| compound | symmetry | case | functional | remark | result |
|---|---|---|---|---|---|
| Rb3SbF6 | R3 | - | HSE06 | - | a 6.868 Å; cell length c 15.72 Å; density 3.819 g cm⁻³; mean nearest-neighbour (NN) spacing 2.350 Å |
| KScHfTiO6 | #216 | - | MACE-MPA-0 (machine-learned potential) | - | softest optical mode frequency at q = 0 (negative if unstable) -329.3 cm⁻¹ |
| Pr2Zr2O5S2 | #139 | at 2.5 GPa | PBEsol | - | largest local magnetic moment (spin contribution) 1.893 Bohr magnetons |
| Ca2AlTaO6 | #225 | - | DD-r2SCANH | - | theoretical energy band gap 6.1 eV |
| NbMo | #221 | - | PBEsol+SOC | doubtful: it includes the strain energy of another functional's geometry | ΔE_f -0.1 eV atom⁻¹ |
| VMo3B4 | #36 | Cmc21 order with 50% unlike pairs | r2SCAN | - | ΔE_f -0.6 eV atom⁻¹ |
| Zr6GeP2 | #189 | - | SevenNet-0 (machine-learned potential) | - | bulk modulus B_0 133 GPa |
| cubic perovskite SrSiO3 | - | -1.5% biaxial strain in the (001) plane | rSCAN | doubtful | hole effective mass (harmonic mean over directions) 0.928 m0 |
| Sn2Re2STe7 | P3m1 | - | PBEsol | - | DOS within ~0.4 eV of E_F 0.612 states/eV per atom |
| GdSbSO2 | #8 | - | PBEsol | - | net magnetization 1.4 μB per atom |
| MgLa2CoCu | #123 | on the lattice of MgLa2CoAg | HSE06 | - | net magnetization 0.0 μB per atom |
| ordered W0.5Mo0.5Te2 | #38 | - | LDA | - | theoretical E_g^dir 1.029 eV |
| C6H6S6 | #14 | at 6 GPa | TASK | - | theoretical E_g^dir 2.769 eV |
| Zr3GaC | #221 | - | PET-OMat-S (machine-learned potential) | without LO-TO splitting | ω_max(Γ) 593 cm⁻¹ |
| D1a WNi4 | - | - | PBEsol | - | ΔE_f -0.1 eV atom⁻¹ |
| MnFe3Co2Pd4 | #25 | - | HSE06 | - | theoretical energy band gap 0.0 eV |
| Hf4C3Se | #65 | - | LDA | doubtful: it includes the strain energy of another functional's geometry | ΔE_f -0.9 eV atom⁻¹ |
| Pd6NiIn2 | #12 | - | PET-OMat-S (machine-learned potential) | - | average volume per atom 16 Å³/atom |
| Mg2PbSnSe4 | #10 | - | HSE06 | - | theoretical energy band gap 1.0 eV |
| PdCo4Ag | F-43m | - | PBEsol | - | DOS within ~0.2 eV of E_F 1.528 states/eV per atom; spin polarization near E_F -81.98 %; largest local magnetic moment (spin contribution) 1.757 Bohr magnetons |
| Y8Pd | #189 | -0.8% biaxial strain in the (0001) plane | PBEsol | - | average volume per atom 28 Å³/atom |
| ordered Hf0.5Ti0.5O2 | #129 | - | LAK | - | m_e* 1.48 m0 |
| B19 TiAu | Pmma | at 5 GPa | PBEsol | - | longest center-to-vertex distance in the Ti coordination polyhedron 2.895 Å; relative volume change -3.017 % |
| Ta3Ni | #223 | - | PBEsol+DMFT | - | largest long-lived d-shell local moment in the paramagnetic state 0.051 Bohr magnetons; instantaneous d-shell moment (maximum over sites) 1.092 Bohr magnetons; QP mass enhancement 1.074 |